Calculated properties

[RPBE] W migration along the coincidence-lattice interface of Rh(111) with Si-terminated 3C-SiC(111), matched at 4:3 surface cells, rotated by 30°, SiC strained by 0.7% and 0.7% (remark: the same calculation in r2SCAN missed its lab check; an idealized interface): activation energy for migration of the W–vacancy pair on Rh sites along [1̄01] = 2.25 eV, activation energy for migration of the W–vacancy pair on Rh sites along [12̄1] = 2.25 eV